Within PBEsol, MgCN2 in P63/mmc is found to have a volume per atom of 10.8 Å^3/atom.

Within LDA, GaAl2Sb3 in Imm2 is found to have a volume per atom of 28.5 Å^3/atom.